First-principles data

At the a calculation of effective masses (r2SCAN on HSE06+D3's structure, without spin-orbit coupling) level, monoclinic LaCdI5 [C2/m, No. 12] shows an average hole effective mass of 1.17 m₀, a conduction-band density of states effective mass of 1.15 m₀, an electron effective mass in the lightest direction of 0.76 m₀, a largest principal value of the conduction-band effective mass tensor of 5.97 m₀, an energy of the next band above the CBM at the same k-point, relative to the CBM of 0.22 eV and a density of states effective mass of holes mdh of 3.02 m₀.
At the r²SCAN level, FeO(OH) [R3m] shows a magnetic moment per atom of 0.00 μ_B/atom.
At the at 0 K, r2SCAN+rVV10 level, tetragonal MgZnTe2 [P-4m2, No. 115] shows a maximum rij^S of 2.91 pm/V, a maximum clamped electro-optic figure of merit n³r of 45.6 pm/V and a largest clamped electro-optic figure of merit n³r/ε with ε along the field of 5.22 pm/V.
At the r²SCAN level, tetragonal KSrTa2O6 [P4/mmm, No. 123] shows a mass per unit volume of 7.53 g/cc, an energy above the convex hull of competing phases of 3 meV atom⁻¹, a cohesive energy of the solid of 6.64 eV per atom and an electronic density of states at the Fermi level N(EF) of 0.18 per eV per atom.
At the r2SCAN+rVV10 level, tetragonal Ba4AsNTe [I4mm, No. 107] shows a magnetic moment per atom of 0.00 μ_B/atom.
According to PBEsol, YAlSi [P-6m2] has a resistivity of a square wire of width 8 nm at 300 K of 83.6 micro-ohm cm.
At the r²SCAN level, ThRhH6 [R-3m] shows a mass per unit volume of 7.87 g/cc, an energy above the convex hull of competing phases of 36 meV atom⁻¹, a cohesive energy of the solid of 3.56 eV per atom and an electronic density of states at the Fermi level N(EF) of 0.23 per eV per atom.
According to phonons alone in PBEsol, at 300 K, LuZrCN [P4/mmm] has a 300 K mean free path of conduction electrons of 32.2 nm.
According to r²SCAN, Hf4CuGe [I422] has a heat of formation of -0.39 eV per atom.
According to r2SCAN, for one domain at 0 K, Ba3SnS4 [R3m] has a magnitude of d33 along [001] of 33.5 pC/N.
At the r2SCAN+rVV10 level, orthorhombic Ga7As5Se2I2 [Imm2, No. 44] shows an energy per unit area required to peel a layer from the bulk of 16.1 meV Å⁻².
According to r2SCAN+rVV10, monoclinic BeV2O6 [C2, No. 5] has a mass per unit volume of 2.13 g/cc, an energy above the convex hull of competing phases of 76 meV atom⁻¹ and a cohesive energy of the solid of 5.97 eV per atom.